formula  space group  system  theory  average DOS within approximately ±0.4 eV of the Fermi level [states/eV per atom]
Si$_3$TiWZr$_3$  P$\bar{6}$c2, no. 188  Hf dopant on a Ti site (HfTi), substitution level 1/4  mBEEF  0.564
Al$_2$HfTi$_3$  P$\bar{3}$m1, no. 164  Zr dopant on a Ti site (ZrTi) (14-fold site), 16.7% Zr doping  HSE06 hybrid DFT  0.698
ClI$_2$Zr  Ama2, no. 40  Hf dopant on a Zr site (HfZr), substitution level 1/8  optB86b-vdW  0.583
V$_2$W  P6$_3$/mmc, no. 194  neutral missing vanadium atom (Va$_{V}$) (site 1 of 2), 36-atom supercell  HSE06 hybrid DFT  0.435
N$_4$Nb$_2$VZr  Pmm2, no. 25  -  HSE06 hybrid DFT  0.296
Al$_4$CuRh$_3$  Pmmm, no. 47  neutral missing Al atom (VAl) (next to 4 Cu and 4 Rh), 32-atom supercell  DFT-LDA  0.400
Cu$_3$Mg$_4$Rh  P4/mmm, no. 123  Au dopant on a Rh site (AuRh), substitution level 1/4  DFT-LDA  0.361
Bi2Te3-type indium(III) telluride  -  Ta dopant on an In site (TaIn), 12.5% Ta doping  SCAN  0.268